Computed values

orthorhombic Sc2ZrCoCu2Al3 (Amm2); GGA-PBEsol; density of states within about 0.4 eV of the Fermi level: 0.871 states/eV per atom
hexagonal IrZnGa (P-62m), neutral Zn vacancy defect, 27-atom cell; r2SCAN+SOC; density of states within about 0.4 eV of the Fermi level: 0.382 states/eV per atom
trigonal Li3PrSb2 (P-3m1); r2SCAN meta-GGA; magnetic moment: 0.35 μB/atom
CrRu3 (P63/mmc), (0001) surface, 10.6 Å film; GGA-PBEsol; surface energy: 2.90 J/m2